Calculated properties

LAK on r²SCAN geometries run on amorphous In-Ga oxide (In:Ga = 3:1), O atom (bonded to 2 In and 1 Ga at 1.85 to 2.12 Å), defect-free, quenched sample 2 (remark: such values missed their lab check; a learned potential made the glass) finished: nuclear quadrupole coupling constant C_Q of ¹⁷O = 4.10 MHz